| Crystal | System | Method | Remark | q (stable for all EF in the 4H-SiC gap) [e] |
|---|---|---|---|---|
| C on Si's site near the interface of SiO2 on 4H-SiC(11-20) | 4.8 Å into the amorphous SiO2 from interface 2, at a site bonded to 4 O | TASK | one site in one model; shallow levels aren't counted | 0.00 |
| near-interface O vacancy holding 2 F atoms at Al2O3 on (0001)-oriented 4H-SiC | depth 0.8 Å in a-Al2O3 from interface 1, on Si-face 4H-SiC (0001) | DFT (r2SCAN) | one site in one model; shallow levels aren't counted; includes a wider rearrangement of the stack | 0.00 |